Calculated properties

r²SCAN+rVV10 gives the (210) surface of D03 WTa$_{3}$ (No. 225) a surface energy of 3.36 J/m².

r²SCAN+rVV10 predicts that the (101) surface of La$_{5}$Ge$_{3}$N (No. 62) has a surface energy of 0.96 J/m².

r²SCAN predicts that the (10$\bar{1}$2) surface of SnTi$_{4}$C$_{3}$ (No. 194) has a surface energy of 2.02 J/m².

r²SCAN predicts that the (1-21) surface of Pd13Si2 (P-1) has a surface energy of 1.50 J/m².

r²SCAN gives the (101) surface of Cu4ZrTe4 (I-42m) a surface energy of 0.43 J/m².

r²SCAN gives the (0001) surface of Sc$_{2}$O (No. 164) a surface energy of 1.22 J/m².

r²SCAN predicts that the (21$\bar{3}$1) surface of In$_{3}$Rh$_{2}$Er$_{3}$ (No. 189) has a surface energy of 1.23 J/m².

r²SCAN+rVV10 predicts that the (102) surface of Sn$_{2}$CdBeAs$_{4}$ (No. 121) has a surface energy of 0.80 J/m².

r²SCAN predicts that the (100) surface of Mo3Sb7 (Im-3m) has a surface energy of 0.89 J/m².

r²SCAN gives the (11$\bar{2}$) surface of Cd$_{11}$Hg$_{12}$CuO$_{24}$ (No. 12) a surface energy of 0.77 J/m².

r²SCAN gives the (001) surface of ZrTiPd (Amm2) a surface energy of 1.72 J/m².

r²SCAN+rVV10 gives the (2$\bar{1}$1) surface of La$_{5}$Te$_{7}$ (No. 2) a surface energy of 0.50 J/m².

r²SCAN+rVV10 predicts that the (010) surface of Er$_{5}$As$_{4}$Se (No. 71) has a surface energy of 0.92 J/m².

r²SCAN predicts that the (310) surface of Al$_{12}$Sr$_{8}$O$_{24}$TeSe (No. 215) (remark: perhaps lowered by a distortion) has a surface energy of 1.36 J/m².

r²SCAN predicts that the (111) surface of WSi (No. 198) has a surface energy of 2.50 J/m².

r²SCAN gives the (210) surface of fcc Li a surface energy of 0.53 J/m².

r²SCAN gives the (01$\bar{1}$1) surface of GaRh$_{2}$Ge$_{2}$ (No. 164) a surface energy of 1.01 J/m².

r²SCAN predicts that the (114) surface of Nb$_{7}$Ti (No. 139) has a surface energy of 2.16 J/m².

r²SCAN gives the (111) surface of Ti$_{8}$CdCa$_{3}$F$_{40}$ (No. 8) a surface energy of 0.20 J/m².

r²SCAN predicts that the (001) surface of Zr$_{8}$C$_{4}$O$_{3}$ (No. 12) has a surface energy of 1.64 J/m².

r²SCAN gives the (111) surface of Ni$_{3}$Zr$_{3}$N (No. 227) (spin-restricted) a surface energy of 1.93 J/m².

r²SCAN predicts that the (11$\bar{2}$2) surface of Mn$_{3}$ReNb$_{2}$ (No. 194) has a surface energy of 2.52 J/m².

r²SCAN predicts that the (110) surface of BiSc$_{4}$S$_{2}$ (No. 63) has a surface energy of 0.95 J/m².

r²SCAN gives the (001) surface of LiAg23S8F8 (P1) (remark: perhaps lowered by a distortion) a surface energy of 0.35 J/m².

r²SCAN gives the (410) surface of AgSmAs$_{2}$ (No. 62) (remark: perhaps lowered by a distortion) a surface energy of 0.86 J/m².

r²SCAN+rVV10 predicts that the (131) surface of m-ZrLi$_{2}$O$_{3}$ has a surface energy of 1.15 J/m².

r²SCAN gives the (10$\bar{1}$2) surface of Ti$_{2}$Zr$_{3}$Ge$_{3}$ (No. 193) a surface energy of 2.04 J/m².

r²SCAN predicts that NaSrCaSi₄O₁₀F(100) (P1̄) (remark: may be polar) has a surface energy of 1.17 J/m².

r²SCAN gives the (0001) surface of GaZnTi$_{6}$ (No. 187) a surface energy of 1.61 J/m².

r²SCAN+rVV10 predicts that the (101) surface of K3OCl (Pnma) has a surface energy of 0.33 J/m².

r²SCAN+rVV10 gives the (100) surface of ZnTl$_{2}$SiTe$_{4}$ (No. 121) a surface energy of 0.32 J/m².

r²SCAN predicts that the (001) surface of MoYN$_{3}$ (No. 33) (remark: may be polar) has a surface energy of 1.68 J/m².